Q: What does r2SCAN give for N_{O} in ordered Hf₀.₅Zr₀.₅O₂ [No. 7] (at an O site coordinated by 2 Hf and 2 Zr (mean distance 2.19 Å), magnetic moment 0 μB in charge state +5 and 1 μB in charge state +4, metastable configuration in charge state +5) (remark: it has rearranged away from the named sites; one charge is never the lowest (negative U); an unsure charge correction; one charge would lose its carrier to a band; a lower structure may be missing; such values missed their lab check)?
A: The effective phonon energy (charge +5, along the +5/+4 configuration coordinate) is 27 meV, the relaxation energy (charge +4, from the geometry of charge +5) is 1.15 eV, the Huang Rhys factor (charge +4, from the geometry of charge +5) is 30, the effective phonon energy (charge +4, along the +5/+4 configuration coordinate) is 33 meV and the emission width at 0 K (electron capture at charge +5) is 0.55 eV.

Task: estimate the DD-r²SCAN result for a nearest-neighbor Zn_{Ga}–V_{Ga} pair in zincblende gallium monoarsenide [No. 216] (M_tot = 1 μ_B at q = -1, M_tot = 0 μ_B at q = -2) (remark: the same atoms are lower as another defect; the spin is unsure; the pair isn't bound at some charges; such values missed their lab check).
Answer: effective phonon energy (charge -1, along the -1/-2 configuration coordinate) 11 meV, relaxation energy (charge -2, from the geometry of charge -1) 0.23 eV, Huang Rhys factor (charge -2, from the geometry of charge -1) 17, effective phonon energy (charge -2, along the -1/-2 configuration coordinate) 13 meV and emission width at 0 K (electron capture at charge -1) 0.14 eV